Simulation summary

- Nb2N (P-31m, No. 162), Be in solid solution, chemical potentials bounded by the elemental phases or spontaneous vacancy formation, competing compounds not considered: RPBE on r²SCAN geometries (remark: the same calculation in r2SCAN missed its lab check) Nb-rich equilibrium activation enthalpy of diffusion via V_Nb, with its most stable site as the zero of energy 6.17 eV, equilibrium E_a for Nb-vacancy-assisted diffusion from the ground-state site, N-rich 3.65 eV